DFT results

Compound & Symmetry & Case & Method & Remark & Result \\
\hline
low-density amorphous structure of InGaZnO$_{4}$ at 4.75 grams per cubic centimetre & - & O atom (bonded to 1 In and 2 Ga at 1.82 to 2.09 Å) (the lower in coupling of 2 such), defect-free quenched configuration #3 & LAK on r2SCAN geometries & such values missed their lab check; a learned potential made the glass & electric quadrupole coupling constant C_Q of the O-17 nucleus 3.47 MHz \\
non-crystalline SiO$_{2}$ with 4.1 surface OH groups per square nanometer & - & reaction O-H* + HfCp2Me2 → O-Hf(C5H5)2Me* + CH4 (HfCp2Me2 = bis(cyclopentadienyl)dimethylhafnium) at a full inhibitor layer of bis(dimethylamino)dimethylsilane (bound by SiMe2(NMe2)2 + H* → SiC4H12N* + C2H7N; 2.1 per nm²), surface cell area 1.45 nm², p = 10 Pa & transition-state theory on optB88-vdW//r2SCAN+rVV10 & not checked against measurements; one patch of a glass that a learned potential made; the slab has a lower form; with estimated vibrations & log10 of the net turnover frequency in s⁻¹ at 150 °C, neglecting competing reactions -9.0; log10 of the net turnover frequency in s⁻¹ at 250 °C, neglecting competing reactions -7.8; log10 of the net turnover frequency in s⁻¹ at 350 °C, neglecting competing reactions -6.9 \\
zinc-blende AlAs & F-43m & Sn on As's site & HSE06 & - & nearest-neighbor Sn-Al distance (charge state +1) 2.58 Å; Sn displacement from the ideal lattice site, charge state +1 0.18 Å; nearest-neighbor Sn-Al distance (charge state 0) 2.56 Å; Sn displacement from the ideal lattice site, charge state 0 0.08 Å \\
O at the coincidence boundary between Ru (0001) and WC-prototype TaN (0001) terminated by Ta & - & one impurity atom per 1.01 nm², near-coincidence match of 16:13 surface cells, in-plane rotation 13.9°, misfit accommodated by straining TaN 2.2% and 2.2% & r2SCAN & this method missed its lab check; an idealized interface, with no sites tried inside the TaN; the host has moments that may be an artifact; the conductor would break within itself first & Rice-Wang change in cleavage work per impurity atom (negative when embrittling), impurity left on the TaN side of the cleaved interface -3.06 eV; change in Griffith work of interfacial separation due to the solute, per unit area, solute on the TaN free surface after cleavage -0.48 J m-2 \\